Q: What does r²SCAN+rVV10 give for ZrTiSn4 in F222?
A: The energy of formation is -0.35 eV/atom.

Q: What does DFT-r2SCAN give for cubic FeCoSb in No. 216?
A: The density is 8.15 g/cm³, the energy above competing phases is 139 meV/atom, the cohesive energy is 4.01 eV/atom and the states at Fermi level is 0.21 per eV per atom.

Q: What does DFT-r2SCAN give for rhombohedral Ba₂BiNbO₆ in No. 148?
A: The net moment is 0.00 μB/atom.

Task: estimate the DFT-r2SCAN result for the (100) facet of monoclinic LuHfF₇ in No. 14.
Answer: surface energy 0.31 J/m2

Q: What does HSEsol give for monoclinic MgAl₂SiC₃ in No. 14?
A: The calculated least direct gap is 1.93 eV, the density is 2.97 g/cm³ and the energy above competing phases is 77 meV/atom.

Q: What does DFT-r2SCAN give for Hf2Zr3TaC3N3 in P2/m?
A: The calculated band gap is 0.00 eV.

Task: estimate the DFT-r2SCAN result for orthorhombic CsC₂As in No. 63.
Answer: net moment 0.00 μB/atom

Task: estimate the DFT-r2SCAN result for the (001) surface of Li11Ti24N36 in P2/m.
Answer: work function 4.77 eV